{"formula": "ordered Mg₀.₂₅Zn₀.₇₅Se₀.₂₅S₀.₂₅Te₀.₅", "sg": "C2", "xc": "r2SCAN", "energy of mixing ΔE_mix (reference states: MgZn₃Se₂Te₂ and MgZn₃S₂Te₂, both in space group Pmm2) [meV atom⁻¹]": 0.757}